Formula	Symmetry	Method	Formation energy [eV/atom]
NiPd4	I4/mmm	r²SCAN	-0.02
cadmium aluminum selenide	No. 227	r²SCAN+rVV10	-0.92
Hf2TcAl	P4/mmm	r²SCAN	-0.55
Ba₂SnTe₃	No. 15	HSEsol	-1.41
RuAl₆	No. 63	r²SCAN	-0.35
BaGa2GeS6	P1	HSE06+D3	-1.13
Ba₇TiN₆	No. 60	r²SCAN+rVV10	-0.95
CuZn₂(AsO₄)₂	No. 2	HSE	-1.33